DFT results

| Formula | Space group | System | Theory | Result |
|---|---|---|---|---|
| triclinic Hg3As4O12I2 | P-1 | start: r²SCAN | G₀W₀@r²SCAN | lowest direct r2SCAN+G0W0 bandgap 3.05 eV; smallest vertical gap minus band gap by single-shot GW on r2SCAN orbitals 0.00 eV |
| GaAlTe2 | P-1 | - | r²SCAN+rVV10 | formation enthalpy -0.44 eV atom⁻¹ |
| orthorhombic La3Ge5 | Cmcm | - | DFT-r2SCAN | net magnetization 0.00 μB/atom |
| Ruddlesden-Popper Ba2ZrO4 | - | - | DFT-r2SCAN | crystal density 6.02 g/cc; energy relative to competing phases -9 meV/atom; atomisation energy per atom 6.38 eV atom⁻¹ |